clean C54 TiSi₂(001) surface, surface Ti atom (bonded to 8 Si, and to P of the adsorbate; level with the adsorbate-free surface's top heavy atom) beside intact adsorbed PH3, coverage 0.64 per nm² by RPBE ΔSCF on r²SCAN+rVV10 geometries (remark: its lab check passed, but had no case like this; the thin slab distorts; the surface is metastable, as it has a lower form; at best metastable, as a reacted form is lower) => Ti 2p3/2 BE shift from the substrate signal 0.32 eV
clean TiN(100) surface, surface Ti atom (bonded to 5 N, and to O of the adsorbate; 0.1 Å below the adsorbate-free surface's top heavy atom; one of 3 alike) beside intact adsorbed tricarbonyl(2,3-dimethylbutadiene)ruthenium, coverage 0.86 per nm² by r²SCAN ΔSCF on r²SCAN+rVV10 geometries (remark: its lab check passed, but had no case like this) => Ti 2p3/2 BE shift from the substrate signal 0.21 eV, initial-state term of ΔE_B(Ti 2p3/2) relative to the substrate line 0.32 eV, final-state (screening) contribution to the Ti 2p3/2 binding energy shift from the substrate line -0.11 eV